Compound; Case; Method; Calculated gap of the thin slab with its surface states (before the step) [eV]; Highest occupied level of the slab (before the step, relative to vacuum) [eV]; Lowest unoccupied level of the slab (before the step, relative to vacuum) [eV]; Calculated gap of the thin slab with its surface states (after the step, with any gaseous product gone) [eV]; Highest occupied level of the slab (after the step, with any gaseous product gone, relative to vacuum) [eV]; Lowest unoccupied level of the slab (after the step, with any gaseous product gone, relative to vacuum) [eV]
OH-terminated α-cristobalite SiO₂(101) with 4.9 OH nm⁻² as single silanols; reaction O-H* + SiCl4 + pyridine → O-SiCl3* + pyridine·HCl (first ligand exchange), slab area 1.63 nm² per cell; HSE06-D3(BJ)//r²SCAN+rVV10; 7.75; -9.19; -1.44; 7.54; -9.03; -1.49